DFT results

When In6Sb5N [P31m] (-1.2% biaxial strain in the (0001) plane) is calculated with SCAN, the computed band gap is 0.00 eV.

When AlBN2 [P3m1] ((0001) plane strained biaxially by -3%) is calculated with DFT (PBE), the computed band gap is 3.38 eV.

When a sheet of NbSnSe2Te2 is calculated with DFT-LDA, the computed band gap is 0.00 eV.

We ran revPBE on ordered AlP0.25As0.5Sb0.25 [Pm] ((010) plane strained biaxially by -0.75%) and found that its computed band gap is 0.99 eV.

We ran PW91 on the Au-Ag compound AuAg4 [R-3m] and found that its computed band gap is 0.00 eV.

We ran PBE0@PBE on Cs2ReCl6 [Fm-3m] and found that its computed band gap is 3.50 eV.

When wurtzite aluminum antimonide ((10-10) plane strained biaxially by -0.75%) is calculated with DFT-LDA, the computed band gap is 0.98 eV. In experiments on unstrained AlSb (F-43m), the band gap is 1.6 eV (300 K).

We ran r2SCAN meta-GGA on ordered Ga0.5Al0.5P0.875Sb0.125 [Pm] and found that its computed band gap is 0.78 eV.